Computed values

We ran r2SCAN-D4//ωB97X-D3(BJ) on the unimolecular gas-phase decomposition of SiH2(NH2)2 to SiH2(NH2) + NH2 (remark: not checked against measurements) and found that its bond dissociation energy at 0 K is 4.25 eV.

When the elementary step *AlF + *H → *Al + *HF on the Al-terminated (110) surface of Al3Ti is calculated with harmonic transition-state theory on optB88-vdW//rev-vdW-DF2 (remark: the same calculation in rev-vdW-DF2 missed its lab check on barriers; a lower path, on which other bonds change too, may exist), the log10 of the forward rate constant in s⁻¹ (200 °C, per site at unit coverages) is -9.4, the log10 of the forward rate constant in s⁻¹ (300 °C, per site at unit coverages) is -5.5, the log10 of the forward rate constant in s⁻¹ (400 °C, per site at unit coverages) is -2.7 and the log10 of the backward rate constant in s⁻¹ (300 °C, per site at unit coverages) is 9.0.

When Co on Ti's site in TiSi (Pnma) is calculated with r2SCAN meta-GGA (remark: it's magnetic in only some functionals), the relaxation volume (192-site supercell) is -4.5 Å³, the distance from the defect atom to the nearest Si atom is 2.45 Å, the displacement of the Co defect atom from the center of its site is 0.08 Å, the Bader charge of the Co defect atom is 0.02 e and the local magnetic moment of the Co defect atom along the cell's is 1.23 μB.

We ran HSE06 on r2SCAN geometries on an O atom (neighbours Ga at 1.87 Å (which has 4 O), Zn at 1.92 Å (4 O), Zn at 2.05 Å (4 O), In at 2.27 Å (6 O); 3.22 Å from the defect) at interstitial H (charge -1; as H on metal; nearest metals Ga at 1.5 Å, In at 2.3 Å, Zn at 2.5 Å, Zn at 2.5 Å and Zn at 3.1 Å) in amorphous In-Ga-Zn-O (In:Ga:Zn = 1:1:4) (remark: such values missed their lab check; a learned potential made the glass; usually not the lowest form at this charge; includes a lasting rearrangement of the glass) and found that its quadrupole coupling C_Q of ¹⁷O is 2.29 MHz and its field-gradient asymmetry η is 0.52.